Computed values

initially bare Si(100), with buckled dimers (p(2×2)), after adding 13.5 F per nm², one impact of a neutral 25 eV He atom, incident along the normal, on a line that passes 0.72 Å from F 1.0 Å above the top and 1.81 Å from Si 0.2 Å below the top, slab at 0 K, at the moment of the greatest force on the projectile
functional: r2SCAN+rVV10 on r2SCAN geometries
remark: not checked against measurements; one trajectory, not a mean
E_pot relative to the resting slab plus the isolated projectile: 15.24 eV

bare monoclinic HfO2(-111), one impact of a neutral 25 eV O atom, incident along the normal, aimed at a point 0.1 Å from the highest Hf atom, on a line that passes 1.69 Å from O at the top and 0.10 Å from Hf 0.9 Å below the top, slab at 0 K, at the moment of the greatest force on the projectile
functional: RPBE on r2SCAN geometries
remark: not checked against measurements; one trajectory, not a mean
E_pot relative to the resting slab plus the isolated projectile: 22.91 eV